formula  system  theory  remark  result
gaseous HfCl2  name: hafnium dichloride  binary-encounter-Bethe (BEB) theory on G0W0 levels//ωB97X-D3(BJ)  not checked against measurements  peak electron-impact total ionization cross section (TICS) 12.1 Å²; incident electron energy at maximum ionization cross section 62 eV
gaseous Ga(SiMe3)Cl2  name: dichloro(trimethylsilyl)gallium  binary-encounter-Bethe (BEB) theory on G0W0 levels//ωB97X-D3(BJ)  this method missed its lab check  peak electron-impact total ionization cross section (TICS) 22.6 Å²